First-principles data

Calculations on Cd2GeSe4 [I-42m] with a calculation of masses (PBEsol's bands fitted to HSE06's, without spin-orbit coupling) yield a complexity factor of the electrons in HSE06 of 1.0, a density-of-states mass of the electrons in HSE06 of 0.20 mₑ, an electron mass in HSE06, in the lightest direction of 0.18 mₑ, an electron mass in HSE06, in the heaviest direction of 0.29 mₑ, a least vertical distance from the electrons' band to the next, near its edge, in HSE06 of 1.28 eV and an assured complexity factor of the electrons in HSE06 of 1.0. Calculations on AlCuGeSe4 [#82] with a calculation of masses (PBEsol's bands fitted to HSE06's, with spin-orbit coupling) yield a complexity factor of the electrons in HSE06 of 1.2, a density-of-states mass of the electrons in HSE06 of 0.61 mₑ, an electron mass in HSE06, in the lightest direction of 0.42 mₑ, an electron mass in HSE06, in the heaviest direction of 0.66 mₑ, a least vertical distance from the electrons' band to the next, near its edge, in HSE06 of 0.96 eV and an assured complexity factor of the electrons in HSE06 of 1.0. With a calculation of masses (PBEsol's bands fitted to HSE06's, with spin-orbit coupling), we obtain for indium(I) iodide (InI) [#63] a complexity factor of the electrons in HSE06 of 2.2, a density-of-states mass of the electrons in HSE06 of 0.39 mₑ, an electron mass in HSE06, in the lightest direction of 0.17 mₑ, an electron mass in HSE06, in the heaviest direction of 0.43 mₑ, a least vertical distance from the electrons' band to the next, near its edge, in HSE06 of 0.88 eV and an assured complexity factor of the electrons in HSE06 of 2.2. With a calculation of masses (PBEsol's bands fitted to HSE06's, without spin-orbit coupling), we obtain for zirconium trisulfide (ZrS3) [#11] a complexity factor of the electrons in HSE06 of 2.8, a density-of-states mass of the electrons in HSE06 of 1.48 mₑ, an electron mass in HSE06, in the lightest direction of 0.33 mₑ, an electron mass in HSE06, in the heaviest direction of 10.42 mₑ, a least vertical distance from the electrons' band to the next, near its edge, in HSE06 of 0.50 eV and an assured complexity factor of the electrons in HSE06 of 2.8. With a calculation of masses (PBEsol's bands fitted to HSE06's, without spin-orbit coupling), we obtain for YHSe [#187] a complexity factor of the electrons in HSE06 of 1.1, a density-of-states mass of the electrons in HSE06 of 0.28 mₑ, an electron mass in HSE06, in the lightest direction of 0.20 mₑ, an electron mass in HSE06, in the heaviest direction of 0.55 mₑ, a least vertical distance from the electrons' band to the next, near its edge, in HSE06 of 2.05 eV and an assured complexity factor of the electrons in HSE06 of 1.1. Calculations on Ca3PCl3 [#221] with a calculation of masses (PBEsol's bands fitted to HSE06's, without spin-orbit coupling) yield a complexity factor of the electrons in HSE06 of 3.7, a density-of-states mass of the electrons in HSE06 of 1.26 mₑ, an electron mass in HSE06, in the lightest direction of 0.53 mₑ, an electron mass in HSE06, in the heaviest direction of 0.53 mₑ, a least vertical distance from the electrons' band to the next, near its edge, in HSE06 of 0.00 eV and an assured complexity factor of the electrons in HSE06 of 3.7. Calculations on Ra2ZnN2 [I4/mmm] with HSE yield a complexity factor of the electrons in HSE06 of 1.1, a density-of-states mass of the electrons in HSE06 of 0.33 mₑ, an electron mass in HSE06, in the lightest direction of 0.20 mₑ, an electron mass in HSE06, in the heaviest direction of 0.46 mₑ, a least vertical distance from the electrons' band to the next, near its edge, in HSE06 of 0.91 eV and an assured complexity factor of the electrons in HSE06 of 1.0.